Calculated properties

formula & space group & case & theory & result & observed \\
\hline
rhombohedral InGaO$_3$ & R3c & - & PBE & effective mass of electrons 0.16 m0 & - \\
Fe2CoMn & P4/mmm & on the lattice of Fe2CoPd & PBEsol & net magnetic moment μ 2.3 μB per atom & - \\
orthorhombic TiRuIr$_2$O$_8$ & Pmmm & - & MACE-MPA-0 (machine-learned potential) & bulk modulus B 223 GPa & - \\
orthorhombic ordered Ba$_{0.5}$Sr$_{0.5}$TiO$_3$ & Amm2 & -4.5% strain applied along the [001] axis & PBE & average ε$_∞$ 6.455; n$_∞$ (orientational average) 2.541 & Ba0.5Sr0.5TiO3 (alloy, Pm-3m): electronic permittivity 5.72 (298 K, square of refractive index, film deposited at 40% OMR, refractive index squared); Ba0.5Sr0.5TiO3 (alloy, cubic perovskite, Pm-3m): refractive index 2.19 (at 850 nm, 298 K, average over 800-900 nm, polycrystalline PLD film on quartz, transmittance) \\
TiTaC & Imma & +0.75% biaxial strain in the (001) plane & PBEsol & longest Ti bond length in the first coordination shell 2.133 Å; lattice strain Δd/d$_0$ of the (001) planes -1.458 % & - \\
Ba2PbSnO6 & P4/mmm & - & MACE-MPA-0 (machine-learned potential) & bulk modulus B 113 GPa & - \\
trigonal HgBeS$_2$ & P3m1 & - & PBEsol & bulk modulus B 70 GPa & - \\
Zn3S2Se & Cm & - & r2SCAN & d$_{min}$(Se–first shell) 2.417 Å; longest Se bond length in the first coordination shell 2.447 Å & - \\
trigonal ordered Hf$_{0.5}$Ti$_{0.5}$Se$_2$ & P$\bar{3}$m1 & +1% strain applied along the [11$\bar{2}$0] axis & rev-vdW-DF2 & electronic density of states near the Fermi level (within about 0.2 eV) 0.214 states/eV per atom; strain-induced change in total energy 0.683 meV atom⁻¹; σ (uniaxial, tension positive) 1.022 GPa & - \\
CuAu-I ordered In$_{0.5}$Ga$_{0.5}$As & P$\bar{4}$m2 & - & PET-OMat-S (machine-learned potential) & lowest zone-center optical phonon frequency (negative if imaginary) 53.25 1/cm & - \\
α-WO$_3$ & P4/nmm & -3% biaxial strain parallel to (001), zero out-of-plane strain & r2SCAN & strain-induced change in total energy 46.77 meV atom⁻¹; average in-plane stress (tensile positive) -18.01 GPa & - \\
rock-salt ScN & Fm-3m & -2.25% biaxial strain in the (001) plane & PET-MAD-S 1.6 (machine-learned potential) & lowest zone-center optical phonon frequency (negative if imaginary) 328.8 1/cm & - \\